First-principles data

ordered PbS$_{0.75}$Se$_{0.25}$ (No. 65), Sn on the Pb site (next to 5 S and 1 Se), 1 out of 16 by r2SCAN meta-GGA → substitutional energy 0.61 eV
Pb2CdS3 (P-3m1), Te substituting for S (next to 3 Cd and 3 Pb), 1 in 27 by r²SCAN+rVV10 → substitutional energy 0.90 eV
VCo$_{2}$Si$_{3}$ (No. 160), Fe on the Co site (next to 5 Si and 3 V), 1 out of 8 by MACE-MPA-0 (machine-learned potential) → substitutional energy 0.15 eV
In2PAs (P4/mmm), Ge substituting for As, 1 in 8 by HSE06 hybrid DFT → substitutional energy 0.93 eV
scandium oxyfluoride (ScOF) (No. 70), Mg on the Sc site, 1 out of 8 by r²SCAN+D3(BJ) → substitutional energy 5.35 eV
HfTi$_{5}$AlC$_{3}$ (No. 160), Zr on the Hf site, 1 out of 4 by r2SCAN meta-GGA → substitutional energy 0.01 eV
ZrPdSi (No. 62), Mn on the Pd site, 1 out of 8 by MACE-MPA-0 (machine-learned potential) → substitutional energy 0.96 eV
cubic scandium oxide (No. 206), H on the O site, 1 out of 24 by HSE06 hybrid DFT → substitutional energy 6.13 eV
Ir$_{2}$NiGa (No. 225), Fe on the Ir site, 1 out of 16 by MACE-MPA-0 (machine-learned potential) → substitutional energy -0.07 eV
TiRhCu$_{4}$ (No. 216), Nb on the Ti site, 1 out of 4 by DFT (PBEsol) → substitutional energy 0.23 eV
Cu11Ga3 (Pm), Si substituting for Ga (site 1 of 2), 1 in 6 by HSE06 hybrid DFT → substitutional energy 0.26 eV
Sn$_{5}$Ge$_{3}$Si$_{4}$ (No. 156), O on the Ge site (next to 3 Ge and 1 Sn), 1 out of 9 by HSE06 hybrid DFT (remark: doubtful: it includes the strain energy of another functional's geometry) → substitutional energy 0.27 eV
RuAl$_{5}$ (No. 140), Pt on the Ru site, 1 out of 8 by DFT (PBEsol) → substitutional energy -1.01 eV
ordered Cd$_{0.75}$Zn$_{0.25}$S$_{0.75}$Se$_{0.25}$ (No. 8), Cu on the Zn site, 1 out of 4 by SevenNet-l3i5 (machine-learned potential) → substitutional energy 1.39 eV
AlB$_{3}$P$_{2}$As$_{2}$ (No. 156), S on the P site (site 1 of 2), 1 out of 8 by DFT (PBEsol) → substitutional energy 1.42 eV
Cs$_{2}$Hg$_{3}$I$_{8}$ (No. 1), Tl on the Cs site, 1 out of 4 by SevenNet-l3i5 (machine-learned potential) → substitutional energy 1.97 eV
TaVN (P3m1), Mo substituting for Ta, 1 in 9 by HSE06 hybrid DFT → substitutional energy 1.11 eV
ordered HgS$_{0.5}$Te$_{0.5}$ (No. 122), Se on the S site, 1 out of 8 by MS1 (remark: doubtful: it includes the strain energy of another functional's geometry) → substitutional energy -0.21 eV
chromium antimony triselenide (CrSbSe$_{3}$) (No. 62), Ti on the Cr site, 1 out of 8 by MACE-MPA-0 (machine-learned potential) → substitutional energy -1.40 eV
In2GaBP4 (Pm), Ge substituting for P (site 4 of 4), 1 in 16 by r2SCAN meta-GGA → substitutional energy 0.51 eV
ordered Pb$_{2}$SnS$_{2.5}$Se$_{0.5}$ (No. 6), Br on the S site (site 1 of 5), 1 out of 20 by r²SCAN+rVV10 (remark: doubtful: it includes the strain energy of another functional's geometry) → substitutional energy 0.15 eV
Ga$_{2}$AlN$_{3}$ (No. 157), In on the Ga site (site 1 of 2), 1 out of 12 by PET-OMat-S (machine-learned potential) → substitutional energy 1.60 eV
CuAl2-type iron distannide, Re on the Fe site, 1 out of 8 by r2SCAN meta-GGA (remark: not the ground state) → substitutional energy 0.02 eV
stannite Cu$_{2}$ZnGeTe$_{4}$, Ir on the Zn site, 1 out of 5 by SCAN+rVV10 (remark: doubtful: it includes the strain energy of another functional's geometry) → substitutional energy 1.64 eV
AgSe$_{2}$O$_{5}$ (No. 2), Cd on the Ag site, 1 out of 4 by HSE06+D3(BJ) → substitutional energy -3.38 eV
FeCo2Ga (Fm-3m), Sn substituting for Fe, 1 in 8 by r2SCAN meta-GGA → substitutional energy 1.72 eV
Y$_{4}$CSeS$_{2}$ (No. 10), Br on the S site (site 2 of 2), 1 out of 8 by DFT-LDA (remark: doubtful: it includes the strain energy of another functional's geometry) → substitutional energy 0.80 eV
TiSn$_{2}$S$_{2}$Se$_{4}$ (No. 164), Sc on the Ti site, 1 out of 4 by vdW-DF-cx (remark: doubtful: it includes the strain energy of another functional's geometry) → substitutional energy -0.87 eV
SiO2 (Ibam), V substituting for Si (site 2 of 2), 1 in 12 by SOGGA (remark: doubtful: it includes the strain energy of another functional's geometry) → substitutional energy 2.49 eV
Ti$_{4}$InC$_{2}$P (No. 187), Mg on the Ti site (site 2 of 2), 1 out of 16 by vdW-DF3-opt1 (remark: doubtful: it includes the strain energy of another functional's geometry) → substitutional energy 2.25 eV
ordered Sn$_{0.125}$Ge$_{0.875}$ (No. 146), In on the Ge site (site 1 of 3), 1 out of 28 by r²SCAN+SOC (remark: doubtful: it includes the strain energy of another functional's geometry) → substitutional energy 0.25 eV
paraelectric SbSI (Pnma), P substituting for Sb, 1 in 8 by DFT-LDA (remark: doubtful: it includes the strain energy of another functional's geometry) → substitutional energy 0.76 eV